Computed values

IrB2 (Pmmn) was studied in TM, where its volume equals 9.4 Å3/atom.